DFT results

Calculations on Pd6Cu7 (P63/mmc, #194) with r2SCAN yield a density of 10.58 g/cm³, an energy above competing phases of 29 meV/atom, a cohesive energy of 4.08 eV/atom and a states at Fermi level of 0.33 per eV per atom.
Calculations on Hf5BN4 (I4/m, #87) with r2SCAN yield a density of 13.23 g/cm³, an energy above competing phases of -1 meV/atom, a cohesive energy of 7.43 eV/atom and a states at Fermi level of 0.23 per eV per atom.
Calculations on Ag3ZrTe4 (P-43m, #215) with r2SCAN yield a density of 5.75 g/cm³, an energy above competing phases of 55 meV/atom, a cohesive energy of 3.33 eV/atom and a states at Fermi level of 1.11 per eV per atom.
With r2SCAN, we obtain for Pd2NbAl (P4/mmm, #123) a density of 9.15 g/cm³, an energy above competing phases of 11 meV/atom, a cohesive energy of 5.17 eV/atom and a states at Fermi level of 0.58 per eV per atom.
With r2SCAN, we obtain for A15 Nb3In a density of 8.75 g/cm³, an energy above competing phases of 33 meV/atom, a cohesive energy of 5.48 eV/atom and a states at Fermi level of 1.62 per eV per atom.
With r2SCAN, we obtain for CaMg5O6 (C2/m, #12) a density of 3.53 g/cm³, an energy above competing phases of 66 meV/atom and a cohesive energy of 5.25 eV/atom.
With r²SCAN+rVV10, we obtain for ordered Sr0.8Ca0.2Te (I4/m, #87) a density of 4.74 g/cm³, an energy above competing phases of 8 meV/atom and a cohesive energy of 4.26 eV/atom.
With r2SCAN, we obtain for LiIr (P-6m2, #187) a density of 12.48 g/cm³, an energy above competing phases of 24 meV/atom, a cohesive energy of 4.61 eV/atom and a states at Fermi level of 0.54 per eV per atom.